Ag2HgSiSe2S2 in C2, (100) surface by r²SCAN -> valence band maximum below the vacuum level 5.13 eV